Calculated properties

Calculations on the band of the bend of OH bonded to Si (the higher in wavenumber of 2 such; one mode per cell) at the reacting site after the step O-HfBr3* + H2O → O-HfBr2(OH)* + HBr (earlier: HfBr4 binds at O-H and loses Br as HBr) on alpha-cristobalite SiO$_2$ (101) surface carrying 4.9 × 10¹⁴ single silanols/cm² (cell area 1.6 nm²) with DFT (PBEsol) (remark: not checked against measurements; the product may have lower forms) yield an IR intensity per cell from the dynamic dipole normal to the surface of 80 km/mol.